Relaxed structures from a DFT study of the aqueous cleavage of the V-O bond of VO(OH)2-OVO(OH)2 (a cluster model of V2O5) by OH⁻; 3 further explicit waters, hydrolysis

They can include metastable forms and fragments. Learned potentials proposed many of the starting structures.

The products' complex (11 H, 11 O and 2 V atoms, charge -1, singlet), relaxed in B3LYP-D4 in a continuum of water:
24
pbc="F F F"
O 3.014 1.872 -1.914
V 1.853 1.322 -0.97
O 2.382 -0.196 -0.218
O 1.505 2.498 0.295
O 0.418 1.036 -1.958
V -1.944 1.403 0.824
O -2.311 2.809 0.121
O -1.686 0.209 -0.53
O -3.264 0.839 1.924
O 1.405 -2.437 -1.654
O 0.876 -0.836 1.836
O -0.541 1.546 1.701
O -0.704 -2.254 0.064
H 1.837 -0.471 0.598
H 0.738 2.222 0.89
H -1.382 -0.705 -0.278
H -4.164 1.18 1.785
H 1.851 -1.652 -1.269
H 0.358 0.001 1.903
H 0.266 -1.453 1.373
H 1.166 -2.168 -2.554
H -0.399 0.716 -1.464
H -1.265 -3.043 0.111
H -0.007 -2.439 -0.617
